First-principles data

BiSbSeTe₂ [R3m, rhombohedral], 2D sheet, 1 layer; r2SCAN (remark: doubtful); E_vac − E_VBM: 5.2 eV
(10-10)-oriented indium surface [P6₃/mmc, hexagonal], 14.5 Å film; PBE; N(E) within ~0.2 eV of E_F: 0.471 states/eV per atom
(110)-oriented ScHfCo₂ surface [Fm-3m, cubic], 8.9 Å film; BLYP; electron work function: 3.1 eV
BaB2S4 [Cc], neutral B interstitial, 28-atom cell; rSCAN; M_tot per cell: 1 Bohr magnetons; largest on-site spin moment: 0.121 Bohr magnetons
MgTiGeO₅ [Amm2, orthorhombic], silver at the magnesium position (site 2 of 2), 1 in 6; PBE0; theoretical HOMO-LUMO energy gap ΔE_HL: 2.849 eV; M_tot per cell: 1 Bohr magnetons; largest on-site spin moment: 0.510 Bohr magnetons
(11-20)-oriented sodium chromium disulfide surface [P-3m1, trigonal], 7.0 Å film; HSE03; magnetic moment: 0.8 μ_B/atom
cassiterite (stannic oxide), (110) face, 6.7 Å film; HSE06@PBE; theoretical electronic band gap: 2.6 eV [measured: SnO2 (P42/mnm): band gap = 3.6 eV (n-type)]
CuAu-ordered GaAlN2 [P-4m2], O substituting for N, 1 in 16; PBE; a-axis length: 3.178 Å; cell length c: 4.485 Å; ⟨d⟩ from the doped site to its 4 NNs: 2.015 Å; volume change per atom: 1.101 %
Ga₂AlN₂P [Cm, monoclinic], neutral phosphorus-on-aluminum antisite defect (3-fold site), 24-atom cell, from the pure elements; PBEsol; defect formation enthalpy ΔH_f: 2.8 eV
spinel Sc₂ZnO₄; HSE06; theoretical electronic band gap: 4.9 eV
(10-10)-oriented TaMn₂ surface [P6₃/mmc, hexagonal], 4.1 Å film; PBEsol (remark: doubtful); average nearest-neighbor distance: 2.337 Å; slab thickness d between the centres of the outermost atoms: 2.528 Å; shortest interatomic distance: 2.073 Å
La₄O₄TeSe [P2/m, monoclinic]; PBEsol; a-axis length: 7.301 Å; b lattice parameter: 4.071 Å; cell length c: 7.065 Å; density: 6.533 g/cm³; average nearest-neighbor distance: 2.538 Å; average distance between Te and its 6 nearest neighbours: 3.214 Å
NbCrN [P4/nmm, tetragonal], molybdenum at the chromium position, 1 in 8; PBEsol (remark: doubtful: it includes the strain energy of another functional's geometry); energy of substitution: 0.0 eV
(11-20)-oriented SiGe surface [P3m1, trigonal], 6.0 Å film, hydrogen-capped; PBE; conduction band minimum below the vacuum level: 3.3 eV
WMoS₂Te₂ [Cm, monoclinic], 2D sheet, 2 layers; HSE06@PBE; conduction band minimum below the vacuum level: 3.7 eV
InSe [Pnnm], (010) surface, 11.1 Å film; PBEsol; average nearest-neighbor distance: 2.715 Å; slab thickness d between the centres of the outermost atoms: 8.330 Å; shortest interatomic distance: 2.651 Å
CoNiGeSi [Pmc2₁, orthorhombic]; PBE; N(E) within ~0.2 eV of E_F: 0.348 states/eV per atom
nickel cobalt sulfide [I4₁/amd, tetragonal], silicon at the cobalt position, 1 in 8; RPBE (remark: doubtful: it includes the strain energy of another functional's geometry); energy of substitution: -0.3 eV
CuAu-ordered Ga2PAs [P-4m2], neutral P vacancy, 32-atom cell, from the pure elements; AM05 (remark: doubtful: it includes the strain energy of another functional's geometry); defect formation enthalpy ΔH_f: 3.5 eV
Mg₆Se₂STe₃ [P-62m, hexagonal]; PBE; isotropic shear modulus μ (Hill approximation): 23.25 GPa; isotropic Young's modulus in the Voigt–Reuss–Hill (VRH) scheme: 60.96 GPa; ω_max(Γ) of the simulation cell: 337.2 cm⁻¹; mixing energy relative to Mg₂STe and Mg₂SeTe in the P-6m2 structure: -0.306 meV/atom; Poisson's ratio from the Hill-averaged bulk and shear moduli: 0.311; polycrystalline longitudinal sound velocity: 4.453 km/s
Cd2SSe [R-3m], neutral Cd interstitial, 28-atom cell, from the pure elements; PBE; defect formation enthalpy ΔH_f: 1.3 eV
wurtzite beryllia [P6₃mc, hexagonal], neutral vacancy on the oxygen sublattice, 36-atom cell, Be-rich; LDA (remark: doubtful: it includes the strain energy of another functional's geometry); defect formation enthalpy ΔH_f: 2.1 eV
stishovite (SiO2) [P42/mnm], (100) surface, 6.3 Å film; LDA; conduction band minimum below the vacuum level: 4.3 eV [measured: SiO2 (amorphous): electron affinity = 0.9 eV (298 K)]
HfZrAl [Ima2, orthorhombic]; PBE; N(E) within ~0.4 eV of E_F: 0.981 states/eV per atom
(001)-oriented titania surface [Pnma, orthorhombic], 4.5 Å film; PBEsol+U (remark: doubtful: it includes the strain energy of another functional's geometry); E_surf: 0.8 J/m² [measured: TiO2 (rutile, P42/mnm): mean surface energy = 2.2 J/m² (calorimetry)]
K₄PtNiH₄ [P4/mmm, tetragonal]; HSEsol; theoretical E_g (direct): 0.939 eV
(101)-oriented RhPt surface [P4/mmm, tetragonal], 15.8 Å film; PBE; average nearest-neighbor distance: 2.736 Å; slab thickness d between the centres of the outermost atoms: 13.51 Å; shortest interatomic distance: 2.724 Å
WMoO₄ [P-6m2, hexagonal], chlorine at the oxygen position (next to 3 W), 6.25% Cl; PBE+D3(BJ); a-axis length: 2.836 Å; cell length c: 10.41 Å; ⟨d⟩ from the doped site to its 3 NNs: 2.471 Å; volume change per atom: 5.496 %
W2S3Se [Pmn21], neutral S-on-Se antisite, 24-atom cell; HSE06@PBE; theoretical largest gap near E_F: 1.385 eV; theoretical HOMO-LUMO energy gap ΔE_HL: 1.385 eV
r-boron nitride [R3m, rhombohedral], 2D sheet, 2 layers; vdW-DF-C09 (remark: doubtful); E_vac − E_VBM: 5.9 eV
TaTiSi2, (100) film, about 10 Å thick (on the ordered crystal's own axes); LDA; electron work function: 4.3 eV
zinc-blende gallium antimonide [F-43m, cubic]; PBE; compression modulus: 45 GPa [measured: bulk modulus = 57 GPa (zincblende)]